Calculated properties

Crystal	Case	Method	Remark	Result
elementary step MoOF* + * → MoO* + F* on Mo(111)	-	harmonic transition-state theory on r2SCAN+rVV10//rev-vdW-DF2	the same calculation in rev-vdW-DF2 missed its lab check on barriers	log10 kf(200 °C) in s⁻¹ 7.4; log10 kf(300 °C) in s⁻¹ 8.4; log10 kf(400 °C) in s⁻¹ 9.1; 300 °C reverse rate constant per site at unit coverages, log10(k/s⁻¹) 11.2
reaction Ru(CH3C(O)CHC(CH2)O)(acac)(CO)2* → Ru(acac)(CO)2* + CH3C(O)CHC(CH2)O* on Ru(0001) precovered with 15.7 Si per nm²	1.59 nm² cell, acac: acetylacetonate	harmonic transition-state theory on optB88-vdW//rev-vdW-DF2	the same calculation in rev-vdW-DF2 missed its lab check on clean surfaces' barriers; an adsorbed state may be short-lived; the search may have missed a lower arrangement of the layer; the barrier may be far too high, as the top wasn't joined to the reactant; no saddle, as the path falls straight to the products; further bonds break past the saddle	log10 kf(200 °C) in s⁻¹ 5.7; log10 kf(300 °C) in s⁻¹ 6.8; log10 kf(400 °C) in s⁻¹ 7.5
loss of one H atom from adsorbed CH3C(CH)NCCHN to the Al/Co-terminated CoAl(110) surface, leaving CH3C(C)NCCHN* and H*	-	harmonic transition-state theory on RPBE//rev-vdW-DF2	-	log10 kf(200 °C) in s⁻¹ 13.0; log10 kf(300 °C) in s⁻¹ 13.1; log10 kf(400 °C) in s⁻¹ 13.1; 300 °C reverse rate constant per site at unit coverages, log10(k/s⁻¹) 7.2
formation of surface-bound cyclopentadienyl and SiH3 from adsorbed cyclo[CH(SiH3)CHCHCHCH] on the Ni termination of δ-Ni2Si(100) (lattice constants b < a < c)	-	harmonic transition-state theory on optB88-vdW//rev-vdW-DF2	the same calculation in rev-vdW-DF2 missed its lab check on barriers; it probably has a faster way to split	log10 kf(200 °C) in s⁻¹ 2.1; log10 kf(300 °C) in s⁻¹ 4.2; log10 kf(400 °C) in s⁻¹ 5.8; 300 °C reverse rate constant per site at unit coverages, log10(k/s⁻¹) 1.2; log10 of the reactive sticking coefficient at 300 °C 0.0